First-principles data

ordered Cs0.5K0.5NaSe [P21/m] was studied in PBEsol, where its volume per atom equals 30.7 Å3/atom. The (100) surface plane of CdSn4Se5 [I4/m] (9.3 Å film) was studied in WC, where its electron affinity equals 3.74 eV.